formula & case & theory & remark & ²⁷Al isotropic hyperfine coupling constant [MHz] & b(²⁷Al) = (A$_∥$ − A$_{iso}$)/2 [MHz] \\
\hline
aluminum nitride & defect pair of a substitutional Zn impurity at the Al site and the N vacancy (Zn$_\text{Al}$–V$_\text{N}$), charge +1, spin 1/2, about Cs symmetry, nucleus: Al with 3 N at 1.82 to 1.83 Å, 3.53 Å from the atom with the most spin & r2SCAN on HSE06 geometries & the isotropic part lacks core polarization & 2.37 & 5.19 \\
sapphire (aluminium oxide) & defect pair of a substitutional C impurity at the O site and a substitutional C impurity at the O site (C$_\text{O}$–C$_\text{O}$), charge +1, spin 1/2, about C1 symmetry, nucleus: Al with 5 O at 1.86 to 1.98 Å and 1 C at 2.04 Å, 2.04 Å from the atom with the most spin & DD-PBE0 on HSE06 geometries & the isotropic part lacks core polarization & 67.9 & 5.57 \\